Calculated properties

Calculations on a neutral missing Se atom (v_Se) (3-fold site) in orthorhombic gallium(III) selenide (selenium-rich, 45 atoms/cell) with HSE (remark: doubtful: it includes the strain energy of another functional's geometry) yield a formation energy of 3.2 eV.

With PET-MAD-S 1.6+D3(BJ) (machine-learned potential), we obtain for K2SBrCl5 [No. 107] a shear sound speed (polycrystalline) of 2.129 km/s and a Debye temperature ΘD from the average sound velocity of 238.8 K.

With HSE03, we obtain for the (100) surface of Cs2RhF4Cl2 [I4/mmm] (6.9 Å film) a theoretical band-gap energy of 2.0 eV.

With HSEsol, we obtain for Hf3TiSe5Te3 [No. 156] a near-Fermi-level density of states (DOS, window half-width ≈ 0.4 eV) of 0.190 states/eV per atom.

Calculations on AcCuTeO6 (11-20) [No. 149] (7.8 Å slab) with r²SCAN yield an average nearest-neighbor distance of 1.922 Å, a slab thickness between the outermost nuclei of 6.926 Å and a shortest interatomic contact of 1.777 Å.

With HSE, we obtain for LaTaSi3 (11-20) [No. 194] (9.3 Å slab) a work function of 4.3 eV.

Calculations on Pb3Zr2TiO9 [No. 8] with RS-DDH yield a theoretical max. energy gap near EF of 4.272 eV and a theoretical energy of the lowest unoccupied state relative to the highest occupied state of 4.272 eV.

Calculations on Cu substituting for Pb (site 3 of 3) in Pb3Sn2S4Se [C2] (1 in 15) with r²SCAN yield a unit cell dimension a of 7.280 Å, a unit-cell edge length b of 21.28 Å, a unit-cell edge length c of 4.225 Å, an average nearest-neighbor distance at the 6-coordinate dopant site of 2.938 Å and a relative change in volume per atom of 1.316 %.

Calculations on an As-for-Si substitution (As_Si) in HfNi2Si2 [No. 139] (1 of 18 replaced) with r2SCAN+rVV10 yield a ΔE_sub of 0.6 eV.

Calculations on PbCd4Te5 [No. 87] with GGA-PBEsol yield a cell volume per atom of 28 Å³/atom.

With r2SCAN+D3(BJ), we obtain for an ultrathin sheet of ScClI2 [No. 12] (1L nanosheet) an electron affinity χ of 4.1 eV.

With optB86b-vdW, we obtain for TiV2C2 (010) [No. 71] (8.0 Å slab) (remark: doubtful: it includes the strain energy of another functional's geometry) a surface energy γ of 2.5 J m-2.

Calculations on Mg5VO6 [No. 12] with r²SCAN yield a largest local magnetic moment (spin contribution) of 2.374 μ_B.

With HSEsol, we obtain for BaGa4 [No. 139] a near-Fermi-level density of states (DOS, window half-width ≈ 0.2 eV) of 0.220 states/eV per atom.

Calculations on a neutral missing N atom (v_N) (next to 4 Ti) in HfTi2N4 [No. 63] (42-atom host supercell, chemical potentials taken from the elemental phases) with r²SCAN yield a formation energy of 2.1 eV.

Calculations on the (100) surface of HgZnSe2 [Pna21] (7.2 Å film) with r²SCAN yield a surface energy γ of 0.2 J m-2.